First-principles data

compound; case; theory; remark; result
dehydrated amorphous SiO2 with 1.4 free OH groups per nm² and strained, exposed Si atoms; reaction Ge2H6 → GeH3* + GeH3* (opening one of the surface's Si-O bonds), supercell area of 1.45 nm²; optB88-vdW//r2SCAN+rVV10; "r2SCAN+rVV10 missed its lab check on barriers; one patch of a glass that a learned potential made; the slab has a lower form"; "surface reaction barrier starting from the adsorbed state 1.23 eV; transition-state level, with the zero of energy at the separated reactants 0.56 eV"
H/Si(111) at a coverage of one H on every top-layer Si atom; etch step (*Si)3Si(NH2) + HCl(g) → (*Si)2SiCl(NH2) + *SiH (HCl breaking the Si-Si back bond), in-plane cell area of 1.15 nm²; HSE06-D3(BJ)//r2SCAN+rVV10; "r2SCAN+rVV10 missed its lab check on barriers; a lower path may exist"; "E_act (adsorbed reactants → TS) 1.78 eV; transition-state energy minus the sum of the isolated reactant energies 1.39 eV; back-reaction barrier 1.30 eV"